- Ti-Ru-Ni-Al compound TiRuNiAl [F-43m, No. 216]: r2SCAN meta-GGA (remark: doubtful: the average over energy may be far from the value at the Fermi level itself, and can even change the other way) DOS within ~0.2 eV of E_F 0.718 states/eV per atom
- SnPb5S5Se [P3m1, No. 156], (0001)-plane biaxial strain: +3.6%: AM05 calculated band gap E_g 0.00 eV
- Li3AlGa2O6 [P-31m]: HISS average electron effective mass 0.49 m₀
- Zn5MgS4Se2 [P3m1, No. 156]: GGA-PBEsol E_f -0.84 eV/atom